the single-layer tool (HSE06, on r2SCAN+rVV10's structure) predicts that ordered W0.5Mo0.5Te2 (Pmmn) has an Eg (HSE06, freestanding monolayer) of 1.48 eV.

the single-layer tool (HSE06, on r2SCAN+rVV10's structure) predicts that Ca4Ag4Bi4Ge4O3H3Se14Cl (P2_1/m) has an Eg (HSE06, freestanding monolayer) of 1.13 eV.

HSE predicts that lead bismuth oxide (PbBi2O4) (P2_1) has an Eg (HSE06, freestanding monolayer) of 2.60 eV.

HSE gives Tl2Ge5S6 (P2_1/c) an Eg (HSE06, freestanding monolayer) of 1.65 eV.